Calculated properties

ordered Zr<sub>0.5</sub>Ti<sub>0.5</sub>Se<sub>2</sub> [P2/m, monoclinic] | LDA (remark: doubtful: it includes the strain energy of another functional's geometry) | formation enthalpy -1.21 eV per atom
ordered PbMgS<sub>0.5</sub>Se<sub>1.5</sub> [P3m1, trigonal] | HSE06 | formation enthalpy -0.88 eV per atom
TlCu3Se2 [C2/m] | PBEsol | formation enthalpy -0.17 eV per atom
NbMo<sub>2</sub>Pt<sub>2</sub>Al<sub>6</sub> [Cm, monoclinic] | r2SCAN | formation enthalpy -0.38 eV per atom
WCo4Al3 [I4/mmm] | SevenNet-l3i5 (machine-learned potential) | formation enthalpy -0.45 eV per atom
Si<sub>5</sub>S<sub>6</sub> [C2/m, monoclinic] | PBEsol | formation enthalpy -0.22 eV per atom
Nb<sub>2</sub>MoS<sub>6</sub>, 2D slab | PBEsol | formation enthalpy -1.05 eV per atom
BiNSe<sub>2</sub>F<sub>6</sub> [Cmmm, orthorhombic] | LDA (remark: doubtful: it relaxed to a cell whose proportions differ from the given one's by over 8%) | formation enthalpy -1.21 eV per atom
BeHg<sub>3</sub>Te<sub>4</sub> [P-4m2, tetragonal] | AM05 (remark: doubtful: it includes the strain energy of another functional's geometry) | formation enthalpy -0.17 eV per atom
CaCrS2 [P4/nmm] | LDA | formation enthalpy -1.17 eV per atom
NbO<sub>2</sub> [Pa-3, cubic] | HSE06 (remark: doubtful: it includes the strain energy of another functional's geometry) | formation enthalpy -2.39 eV per atom; vs measured: NbO2 (I41/a): formation enthalpy = -796.2 kJ/mol (298 K)
VAu [Pm-3m, cubic] | PET-OMat-S (machine-learned potential) | formation enthalpy 0.13 eV per atom
Zr4PSe5 [C2/m] | PET-OMat-S (machine-learned potential) | formation enthalpy -1.38 eV per atom
V<sub>2</sub>GaO<sub>6</sub> [C2/m, monoclinic] | optPBE-vdW (remark: doubtful: it includes the strain energy of another functional's geometry) | formation enthalpy -2.31 eV per atom
CoAl<sub>2</sub> [Fm-3m, cubic] | LDA | formation enthalpy -0.34 eV per atom
LaAg<sub>2</sub>Ga<sub>2</sub> [I4/mmm, tetragonal] | BEEF-vdW | formation enthalpy -0.39 eV per atom
NbRh5 [Cmmm] | PBEsol | formation enthalpy -0.35 eV per atom
BaPbBr [R-3m] | rev-vdW-DF2 | formation enthalpy -1.46 eV per atom
Al<sub>3</sub>B<sub>5</sub>N<sub>6</sub>Sb<sub>2</sub> [Pm, monoclinic] | HSE06 (remark: doubtful: it includes the strain energy of another functional's geometry) | formation enthalpy -0.24 eV per atom
Ca<sub>2</sub>GeO<sub>4</sub> [P2<sub>1</sub>/c, monoclinic] | SCAN (remark: doubtful: it includes the strain energy of another functional's geometry) | formation enthalpy -2.79 eV per atom
Ag<sub>3</sub>SO<sub>4</sub>F [P-43m, cubic] | r2SCAN | formation enthalpy -1.05 eV per atom
Pt<sub>8</sub>Zr [I4/mmm, tetragonal] | SG4 | formation enthalpy -0.51 eV per atom
SbGaO<sub>3</sub> [R3m, rhombohedral] | MACE-MPA-0 (machine-learned potential) | formation enthalpy -1.64 eV per atom
ordered In<sub>0.5</sub>Ga<sub>0.5</sub>As [Fd-3m, cubic] | PBEsol | formation enthalpy -0.04 eV per atom
MgZn4O5 [Immm] | PBEsol | formation enthalpy -1.67 eV per atom
HfAuAg [I4mm, tetragonal] | r2SCAN | formation enthalpy -0.31 eV per atom
Sn<sub>3</sub>Bi<sub>2</sub>Se<sub>6</sub> [P-31m, trigonal] | HSE06 (remark: doubtful: it includes the strain energy of another functional's geometry) | formation enthalpy -0.33 eV per atom
HfW<sub>3</sub>C<sub>2</sub>N<sub>2</sub> [R-3m, rhombohedral] | HSE06 | formation enthalpy -0.04 eV per atom
MoCo<sub>3</sub>NiSi<sub>7</sub> [Pmm2, orthorhombic] | r2SCAN | formation enthalpy -0.34 eV per atom
Ni9AlSn2 [I4/mmm], I4/mmm order with 56% unlike pairs | PBEsol | formation enthalpy -0.29 eV per atom
Mo<sub>5</sub>Ge [Cmmm, orthorhombic] | BEEF-vdW | formation enthalpy 0.05 eV per atom
RuCrP<sub>2</sub> [Pmc2<sub>1</sub>, orthorhombic] | vdW-DF-C09 (remark: doubtful: it includes the strain energy of another functional's geometry) | formation enthalpy -0.55 eV per atom